DFT results

compound	space group	system	method	remark	result
hexagonal indium nitride	-	B replacing In, q = +1, S = 1/2, B relaxed off-site, no electron-phonon scattering, defect density 1e20 cm⁻³	r2SCAN + T-matrix and Boltzmann transport	this method missed its lab check on dopants that give free carriers; the defect's scattering is probably a little low; leaves out scattering by the defect's spin or reorientation	avg. phonon-defect scattering rate (ΔIFC only, f = 0.5 THz) 0.036 ns⁻¹; avg. phonon-defect scattering rate (ΔIFC only, f = 1 THz) 0.60 ns⁻¹; avg. phonon-defect scattering rate (ΔIFC only, f = 1.5 THz) 3.7 ns⁻¹; avg. phonon-defect scattering rate (ΔIFC only, f = 2 THz) 18 ns⁻¹; avg. phonon-defect scattering rate (ΔIFC only, f = 3 THz) 66 ns⁻¹; avg. phonon-defect scattering rate (ΔIFC only, f = 4 THz) 72 ns⁻¹
rutile tin dioxide	P42/mnm, #136	Al replacing Sn, neutral charge state, 1 unpaired electron, defect concentration 1 × 10²⁰ cm⁻³	HSE06 (partly with r2SCAN force constants) + T-matrix and Boltzmann transport	the same calculation in r2SCAN missed its lab check; leaves out scattering by the defect's spin or reorientation	avg. phonon-defect scattering rate (ΔIFC only, f = 1.5 THz) 3.5 ns⁻¹; avg. phonon-defect scattering rate (ΔIFC only, f = 2 THz) 14 ns⁻¹; avg. phonon-defect scattering rate (ΔIFC only, f = 3 THz) 86 ns⁻¹; avg. phonon-defect scattering rate (ΔIFC only, f = 4 THz) 75 ns⁻¹; avg. phonon-defect scattering rate (ΔIFC only, f = 6 THz) 65 ns⁻¹; avg. phonon-defect scattering rate (ΔIFC only, f = 8 THz) 100 ns⁻¹
C (carbon)	Fd-3m, #227	substitutional Er, defects of charge +1 at 1 × 10²⁰ cm⁻³, no scattering by free electrons or holes	r2SCAN + T-matrix and Boltzmann transport	this method missed its lab check on dopants that give free carriers; rough, as its electronic state depends on the k-points; its structure depends on the supercell's size	avg. phonon-defect scattering rate (ΔIFC only, f = 4 THz) 9.0 ns⁻¹; avg. phonon-defect scattering rate (ΔIFC only, f = 6 THz) 130 ns⁻¹; avg. phonon-defect scattering rate (ΔIFC only, f = 8 THz) 500 ns⁻¹; avg. phonon-defect scattering rate (ΔIFC only, f = 12 THz) 180 ns⁻¹; avg. phonon-defect scattering rate (ΔIFC only, f = 16 THz) 220 ns⁻¹; avg. phonon-defect scattering rate (ΔIFC only, f = 24 THz) 160 ns⁻¹
monoclinic HfO2	P21/c	As on O's site, threefold O site, charge +1, As relaxed off the site, like an interstitial beside a vacancy, no free-carrier scattering, 1e20 defects/cm³	PBEsol (partly with r2SCAN force constants) + T-matrix and Boltzmann transport	the same calculation in r2SCAN missed its lab check on dopants that give free carriers; the defect's scattering is probably a little low; the host's anharmonic force constants fit less well than usual	avg. phonon-defect scattering rate (ΔIFC only, f = 1.5 THz) 29 ns⁻¹; avg. phonon-defect scattering rate (ΔIFC only, f = 2 THz) 91 ns⁻¹; avg. phonon-defect scattering rate (ΔIFC only, f = 3 THz) 85 ns⁻¹; avg. phonon-defect scattering rate (ΔIFC only, f = 4 THz) 90 ns⁻¹; avg. phonon-defect scattering rate (ΔIFC only, f = 6 THz) 130 ns⁻¹; avg. phonon-defect scattering rate (ΔIFC only, f = 8 THz) 120 ns⁻¹
wurtzite aluminum nitride	P63mc, #186	C replacing N, q = +5, C relaxed into a vacancy–C_i-like complex, phonon–electron scattering omitted, n_def = 1 × 10^20 cm^-3	PBEsol (partly with r2SCAN force constants) + T-matrix and Boltzmann transport	the same calculation in r2SCAN missed its lab check on dopants that give free carriers; the defect's scattering is probably a little low	avg. phonon-defect scattering rate (ΔIFC only, f = 2 THz) 3.9 ns⁻¹; avg. phonon-defect scattering rate (ΔIFC only, f = 3 THz) 25 ns⁻¹; avg. phonon-defect scattering rate (ΔIFC only, f = 4 THz) 120 ns⁻¹; avg. phonon-defect scattering rate (ΔIFC only, f = 6 THz) 410 ns⁻¹; avg. phonon-defect scattering rate (ΔIFC only, f = 8 THz) 300 ns⁻¹; avg. phonon-defect scattering rate (ΔIFC only, f = 12 THz) 240 ns⁻¹
ZnInGaO4	R3m	Hf on Zn's site, ordered model, charge +2, no free-carrier scattering, 1e20 defects/cm³	PBEsol (partly with r2SCAN force constants) + T-matrix and Boltzmann transport	the same calculation in r2SCAN missed its lab check on dopants that give free carriers; the defect's scattering is probably a little low; the real, disordered material conducts heat much less well	avg. phonon-defect scattering rate (ΔIFC only, f = 0.5 THz) 0.0093 ns⁻¹
α-Ga2O3	R-3c	W on Ga's site, charge +3, no free-carrier scattering, 1e20 defects/cm³	r2SCAN + T-matrix and Boltzmann transport	this method missed its lab check on dopants that give free carriers; the defect's scattering is probably a little low	avg. phonon-defect scattering rate (ΔIFC only, f = 1.5 THz) 3.9 ns⁻¹; avg. phonon-defect scattering rate (ΔIFC only, f = 2 THz) 16 ns⁻¹; avg. phonon-defect scattering rate (ΔIFC only, f = 3 THz) 130 ns⁻¹; avg. phonon-defect scattering rate (ΔIFC only, f = 4 THz) 120 ns⁻¹; avg. phonon-defect scattering rate (ΔIFC only, f = 6 THz) 120 ns⁻¹; avg. phonon-defect scattering rate (ΔIFC only, f = 8 THz) 150 ns⁻¹
diamond-cubic Ge	Fd-3m	Na on Ge's site, charge -3, Na relaxed off the site, like an interstitial beside a vacancy, no free-carrier scattering, 1e20 defects/cm³	r2SCAN + T-matrix and Boltzmann transport	this method missed its lab check on dopants that give free carriers; rough, as an atom is too loosely held to be harmonic	avg. phonon-defect scattering rate (ΔIFC only, f = 0.5 THz) 0.25 ns⁻¹; avg. phonon-defect scattering rate (ΔIFC only, f = 1 THz) 6.0 ns⁻¹; avg. phonon-defect scattering rate (ΔIFC only, f = 1.5 THz) 170 ns⁻¹; avg. phonon-defect scattering rate (ΔIFC only, f = 2 THz) 130 ns⁻¹; avg. phonon-defect scattering rate (ΔIFC only, f = 3 THz) 100 ns⁻¹; avg. phonon-defect scattering rate (ΔIFC only, f = 4 THz) 190 ns⁻¹
zinc blende GeSi	-	Rh replacing Ge, ordered approximant, 1×10²⁶ neutral defects/m³, unpaired electrons per defect: 1	HSE06 (partly with r2SCAN force constants) + T-matrix and Boltzmann transport	the same calculation in r2SCAN missed its lab check; leaves out scattering by the defect's spin or reorientation; rough, as its electronic state depends on the k-points; the real, disordered material conducts heat much less well	avg. phonon-defect scattering rate (ΔIFC only, f = 0.5 THz) 0.85 ns⁻¹; avg. phonon-defect scattering rate (ΔIFC only, f = 1 THz) 71 ns⁻¹; avg. phonon-defect scattering rate (ΔIFC only, f = 1.5 THz) 210 ns⁻¹; avg. phonon-defect scattering rate (ΔIFC only, f = 2 THz) 48 ns⁻¹; avg. phonon-defect scattering rate (ΔIFC only, f = 3 THz) 62 ns⁻¹; avg. phonon-defect scattering rate (ΔIFC only, f = 4 THz) 67 ns⁻¹
cubic aluminum arsenide	-	Ta replacing Al, defects of charge +2 at 1 × 10²⁰ cm⁻³, no scattering by free electrons or holes	PBEsol (partly with r2SCAN force constants) + T-matrix and Boltzmann transport	the same calculation in r2SCAN missed its lab check on dopants that give free carriers; the defect's scattering is probably a little low; from a small supercell, whose images affect the defect strongly	avg. phonon-defect scattering rate (ΔIFC only, f = 0.5 THz) 0.054 ns⁻¹; avg. phonon-defect scattering rate (ΔIFC only, f = 1 THz) 1.0 ns⁻¹; avg. phonon-defect scattering rate (ΔIFC only, f = 1.5 THz) 7.4 ns⁻¹; avg. phonon-defect scattering rate (ΔIFC only, f = 2 THz) 45 ns⁻¹; avg. phonon-defect scattering rate (ΔIFC only, f = 3 THz) 66 ns⁻¹; avg. phonon-defect scattering rate (ΔIFC only, f = 4 THz) 62 ns⁻¹
B4 zinc oxide	-	Br replacing O, defects of charge +1 at 1 × 10²⁰ cm⁻³, no scattering by free electrons or holes	HSE06 (partly with r2SCAN force constants) + T-matrix and Boltzmann transport	the same calculation in r2SCAN missed its lab check on dopants that give free carriers; the defect's scattering is probably a little low; the longest shear waves are probably too slow	avg. phonon-defect scattering rate (ΔIFC only, f = 0.5 THz) 0.0083 ns⁻¹; avg. phonon-defect scattering rate (ΔIFC only, f = 1 THz) 0.18 ns⁻¹
ZnTe	F-43m	P on Zn's site, charge +1, no free-carrier scattering, 1e20 defects/cm³	PBEsol (partly with r2SCAN force constants) + T-matrix and Boltzmann transport	the same calculation in r2SCAN missed its lab check on dopants that give free carriers; the defect's scattering is probably a little low; from a small supercell, whose images affect the defect strongly	avg. phonon-defect scattering rate (ΔIFC only, f = 0.5 THz) 1.3 ns⁻¹; avg. phonon-defect scattering rate (ΔIFC only, f = 1 THz) 93 ns⁻¹; avg. phonon-defect scattering rate (ΔIFC only, f = 1.5 THz) 50 ns⁻¹; avg. phonon-defect scattering rate (ΔIFC only, f = 2 THz) 34 ns⁻¹
3C-silicon carbide	-	Mg replacing C, charge state +1, 1 unpaired electron, off-center Mg, resembling a vacancy-interstitial pair, phonon-carrier scattering neglected, defect concentration 1×10²⁰ cm⁻³	HSE06 (partly with r2SCAN force constants) + T-matrix and Boltzmann transport	the same calculation in r2SCAN missed its lab check on dopants that give free carriers; the defect's scattering is probably a little low; leaves out scattering by the defect's spin or reorientation; rough, as its electronic state depends on the k-points	avg. phonon-defect scattering rate (ΔIFC only, f = 2 THz) 1.7 ns⁻¹; avg. phonon-defect scattering rate (ΔIFC only, f = 3 THz) 31 ns⁻¹; avg. phonon-defect scattering rate (ΔIFC only, f = 4 THz) 210 ns⁻¹; avg. phonon-defect scattering rate (ΔIFC only, f = 6 THz) 240 ns⁻¹; avg. phonon-defect scattering rate (ΔIFC only, f = 8 THz) 200 ns⁻¹; avg. phonon-defect scattering rate (ΔIFC only, f = 12 THz) 180 ns⁻¹
wurtzite beryllium oxide	P63mc, #186	Sb replacing Be, defects of charge +3 at 1 × 10²⁰ cm⁻³, no scattering by free electrons or holes	r2SCAN + T-matrix and Boltzmann transport	this method missed its lab check on dopants that give free carriers; the defect's scattering is probably a little low; its structure depends on the supercell's size	avg. phonon-defect scattering rate (ΔIFC only, f = 3 THz) 1.8 ns⁻¹; avg. phonon-defect scattering rate (ΔIFC only, f = 4 THz) 7.2 ns⁻¹; avg. phonon-defect scattering rate (ΔIFC only, f = 6 THz) 83 ns⁻¹; avg. phonon-defect scattering rate (ΔIFC only, f = 8 THz) 200 ns⁻¹; avg. phonon-defect scattering rate (ΔIFC only, f = 12 THz) 180 ns⁻¹; avg. phonon-defect scattering rate (ΔIFC only, f = 16 THz) 180 ns⁻¹